First-principles data

[r2SCAN] Ag₂PdF₈ (P2₁/c): energy above hull = 32 meV/atom, cohesive energy = 2.89 eV/atom, density = 5.62 g/cm³
[r2SCAN+rVV10] H₂SO₅ (Pbca): energy above hull = 141 meV/atom, cohesive energy = 3.70 eV/atom, density = 2.33 g/cm³